Simulation summary

According to r2SCAN+rVV10, a free-standing (101) film of 12 cation layers cut from polar orthorhombic (Pca21) Hf0.5Zr0.5O2 (polar axis c, Hf and Zr in alternate planes, 1×2 cell, with 1 × (O²⁻ added on the positive face and O²⁻ taken off on the negative face) per 74 Å² cell) (remark: not checked against measurements) has a percent change in the distance between cation planes 1 and 2 with respect to the bulk (counting from the positively polarized surface) of -19.6 %, a percent change in the distance between cation planes 2 and 3 with respect to the bulk (counting from the positively polarized surface) of 8.8 %, a percent change in the distance between cation planes 3 and 4 with respect to the bulk (counting from the positively polarized surface) of -1.2 %, a percent change in the distance between cation planes 4 and 5 with respect to the bulk (counting from the positively polarized surface) of -0.4 %, a percent change in the distance between cation planes 5 and 6 with respect to the bulk (counting from the positively polarized surface) of -0.2 % and a percent change in the distance between cation planes 6 and 7 with respect to the bulk (counting from the positively polarized surface) of 0.0 %.

At the r2SCAN+rVV10 level, an unsupported 2-cation-layer HfO2 (100) slab cleaved from the antipolar Pbca phase (bare slab, Miller indices for a 10.0 × 5.2 × 5.0 Å cell) (remark: this method missed its lab check) shows a percentage change from bulk in the separation of cation layers 1 and 2 (labelled from the surface inwards, mean of upper and lower faces) of -7.3 %.

According to r2SCAN+rVV10, a free-standing (111) film of 5 cation layers cut from cubic P-43m ZrO2 (with 2 H2O taken up on each face per 45 Å² cell) (remark: not checked against measurements; the film left that phase as it relaxed, and what it became depends on the search; sensitive to the arrangement of H) has a (d_1,2 − d_bulk)/d_bulk for cation planes numbered from the face with higher E_vac of 4.1 %, a (d_2,3 − d_bulk)/d_bulk for cation planes numbered from the face with higher E_vac of 1.9 %, a (d_3,4 − d_bulk)/d_bulk for cation planes numbered from the face with higher E_vac of 1.5 % and a (d_4,5 − d_bulk)/d_bulk for cation planes numbered from the face with higher E_vac of 1.8 %.

According to r2SCAN+rVV10, a (100) slab in vacuum with 6 cation layers cleaved from bulk θ-Al2O3 (space group C2/m) (indexing cell 11.8 × 2.9 × 5.6 Å, biaxial strain: -2%, adsorbates: none) (remark: this method missed its lab check) has a percentage change from bulk in the separation of cation layers 1 and 2 (labelled from the surface inwards, mean of upper and lower faces) of -0.2 %, a percentage change from bulk in the separation of cation layers 2 and 3 (labelled from the surface inwards, mean of upper and lower faces) of -0.5 % and a percentage change from bulk in the separation of cation layers 3 and 4 (labelled from the surface inwards, mean of upper and lower faces) of 0.0 %.

According to r2SCAN+rVV10, an unsupported (110) slab of rutile TiO2 (space group P42/mnm) containing 3 cation layers (clean surface) (remark: this method missed its lab check) has a percentage change from bulk in the separation of cation layers 1 and 2 (labelled from the surface inwards, mean of upper and lower faces) of 0.1 %.